Simulation summary

compound  space group  system  method  mean Li–O distance (defect Li to 3 O neighbours) [Å]  mean Mg–O distance (defect Mg to 4 O neighbours) [Å]
wurtzite ZnO  P63mc  Mg on Zn's site next to interstitial Li, charge +1, Cs symmetry  HSE06 at r2SCAN's lattice  1.911  1.971